formula & space group & system & method & remark & formation energy with the Fermi level at midgap [eV] \\
\hline
RbPaS$_{3}$ & Pm$\bar{3}$m & S monovacancy ($\mathrm{V_{S}}$), growth conditions giving the lowest defect formation energy & r2SCAN+rVV10 with HSE06 band edges & further charges may be stable & 1.37 \\
Ba3MgTa2O9 & P-3m1 & Ta on Mg's site, in the growth that favours it most & r2SCAN with HSE06 band edges & further charges may be stable & -4.45 \\
CuNbS3 & Pnma & P on S's site, site 4c at 0.28 0.25 0.4, in the growth that favours it most & r2SCAN with HSE06 band edges & - & 2.09 \\
3R-MoS2 & R3m & Ta on Mo's site, in the growth that favours it most & r2SCAN+rVV10 with HSE06 band edges & - & -0.46 \\
Zn4Se3S & P-43m & Se on S's site, in the growth that favours it most & r2SCAN with HSE06 band edges & - & -0.09 \\
Ca$_{3}$AlP$_{3}$ & Pnma & native P interstitial ($\mathrm{P_{i}}$), growth conditions giving the lowest defect formation energy & r2SCAN with HSE06 band edges & further charges may be stable & 1.82 \\
Be$_{2}$SnGeAs$_{4}$ & I$\bar{4}$ & Sb incorporated on the Sn sublattice ($\mathrm{Sb_{Sn}}$), growth conditions giving the lowest defect formation energy & r2SCAN with HSE06 band edges & - & 0.78 \\
CdBeS$_{2}$ & Pna2$_{1}$ & antisite Cd on the S sublattice ($\mathrm{Cd_{S}}$), Wyck. 4a, frac. coords. 0.05 0.6 0.66, most defect-favoring growth limit & r2SCAN with HSE06 band edges & further charges may be stable & 2.53 \\
CdGaAsS & R3m & O on As's site, in the growth that favours it most & r2SCAN with HSE06 band edges & - & 2.10 \\
alpha-magnesium pyrovanadate & P2$_{1}$/c & native Mg interstitial ($\mathrm{Mg_{i}}$), growth conditions giving the lowest defect formation energy & r2SCAN with HSE06 band edges & further charges may be stable & 0.73 \\
BaZn3Sn4O12 & Im-3 & Li on Zn's site, in the growth that favours it most & r2SCAN with HSE06 band edges & - & 1.19 \\
defect chalcopyrite zinc aluminum telluride & - & antisite Te on the Al sublattice ($\mathrm{Te_{Al}}$), Wyckoff site 2b, x = 0, y = 0, z = 0.5, growth conditions minimizing the defect formation energy & r2SCAN+rVV10 with HSE06 band edges & further charges may be stable & 1.53 \\